Calculations on sodium chromium diphosphate (No. 4) with PBE+U yield a volume of 12.3 A^3/atom.

With r²SCAN, we obtain for Al₂N₆Sc₃Y (No. 5) a m_h* (harmonic average over directions) of 0.415 m_e.

Calculations on Co₉FeMn₂ (No. 123) with MEAM (force field) yield a minimum optical phonon frequency ω_min at the Γ point (imaginary modes negative) of 97.68 1/cm.

Calculations on Nb₂Ru₅Ti₃ (No. 10) (uniaxially strained by -0.8% along [100]) with MACE-MPA-0 (machine-learned potential) yield an energy relative to the unstrained structure of 0.616 meV per atom and a σ_uniaxial (tensile > 0) of -1.622 GPa.

Calculations on Cd2SSe (R3m) (+0.5% biaxial strain in the (0001) plane) with GGA-PBEsol yield a m_h* (harmonic average over directions) of 0.191 m_e, an energy relative to the unstrained structure of 0.248 meV per atom and a mean biaxial stress (tension positive) of 0.458 GPa.

Experimentally, Ga0.2Al0.8Sb (alloy, F-43m) has a band gap of 1.49 eV (300 K, cast ingot, p-type 8.6e17 to 2.8e18 cm-3, optical). With DFT-LDA, we obtain for ordered Ga₀.₂Al₀.₈Sb (No. 160) ((0001) in-plane biaxial strain of +0.75%) a calculated min. direct gap of 0.573 eV.

Calculations on Co₃Ir₃MoTa (No. 38) with MACE-MPA-0 (machine-learned potential) (remark: without LO-TO splitting) yield a highest optical phonon frequency at Γ of 210 1/cm.

With GGA-PBE, we obtain for BaNbO₆SrZr (No. 216) a volume of 14.5 A^3/atom.